Computed values

At the r²SCAN+rVV10 level, the MoSSe/MoSSe bilayer (AbA BcB, bottom layer S-Mo-Se, top layer Se-Mo-S, both read upward) (biaxially strained by -2%, stacking written from the bottom layer up, anion sites capitalized) (remark: not checked against measurements) shows a Δn$_{e}$ transferred from the lower to the upper layer of 0.83 ×10¹² cm⁻².